Calculated properties

SiNH<sub>6</sub>F (R3m) by vdW-DF-cx => calculated band gap E<sub>g</sub> 5.17 eV
ZrPtIn (P-62m) by v2-sregTM => calculated band gap E<sub>g</sub> 0.00 eV
SrLu<sub>2</sub>HfO<sub>6</sub> (R-3), on the lattice of SrLa2HfO6 by DD-RSH-CAM => calculated band gap E<sub>g</sub> 6.16 eV
TiNb<sub>3</sub>S<sub>8</sub> (P-3m1), -3% biaxial strain in the (0001) plane by optB88-vdW => calculated band gap E<sub>g</sub> 0.00 eV
RuPt6Ni (P4/mmm) by HISS => calculated band gap E<sub>g</sub> 0.00 eV
Li<sub>2</sub>ZnTi<sub>3</sub>O<sub>8</sub> (P2<sub>1</sub>3), -0.8% biaxial strain in the (001) plane by HSE => calculated band gap E<sub>g</sub> 4.93 eV
In<sub>5</sub>GaSb<sub>6</sub> (C222), +2% biaxial strain in the (010) plane by r²SCAN => calculated band gap E<sub>g</sub> 0.00 eV
MnPdN2 (I-42d) by MVS => calculated band gap E<sub>g</sub> 0.00 eV